DFT results

crystal, space group, functional, atomic volume [A^3/atom]
La3Rh2Cu2Si4, Immm, r2SCAN, 19.6
Pb2U3Se8, C2/m, r2SCAN+rVV10, 32.0
Sc3Co2In, P4/mmm, r2SCAN, 17.9
U2N2S, P-3m1, r2SCAN, 17.0